Calculated properties

Crystal, Symmetry, Method, Remark, "Energy of mixing ΔE_mix (reference states: In₃Ga₂As₃Sb₂ and In₃Ga₂P₃Sb₂, both in space group I-4m2) [meV/atom]"
monoclinic In₆Ga₄AsP₅Sb₄, #5, GGA-PBEsol, doubtful: it relaxed to a cell whose proportions differ from the given one's by over 8%, 1.922